DFT results

- A-site-ordered perovskite YCu3Mn4O12, temperature: 300, mass of: Y, mass: 300.0: Boltzmann equation in r2SCAN+U, with Y's mass set to 300 (remark: without scattering by electrons or spins; metallic, and in good metals electrons carry most of the heat; the lattice part leaves out scattering by electrons, so may be too high) orientation-averaged phonon thermal conductivity at 300 K from the Boltzmann transport equation using r²SCAN+U and a modified mass for one element 5.86 W/m-K, phonon thermal conductivity κ_ph in the best heat-conducting direction at 300 K with the mass of one atomic species altered (Boltzmann transport, r2SCAN with a Hubbard U correction) 5.86 W/m-K, κ_lat along the lowest-conductivity axis (T = 300 K, BTE, r²SCAN+U, mass of one atomic species changed) 5.86 W/m-K, max/min anisotropy of κ_lat at 300 K from the r2SCAN+U phonon BTE with mass substitution on one element 1.00, directionally averaged lattice thermal conductivity of the isotopically pure crystal at 300 K from the Boltzmann transport equation using r²SCAN+U, with an altered atomic mass for one element 5.92 W/m-K, r²SCAN+U phonon BTE thermal conductivity in the a direction at 300 K with a modified mass for one atomic species 5.86 W/m-K